Crystal, Space group, Case, Functional, Average nearest-neighbor distance [Å], ⟨d⟩ from the Mo site to its 10 NNs [Å]
Mo₂Ga₃Si, "Fdd2, #43", keeping the V₂Ga₃Si lattice, DFT-r2SCAN, 2.554, 2.599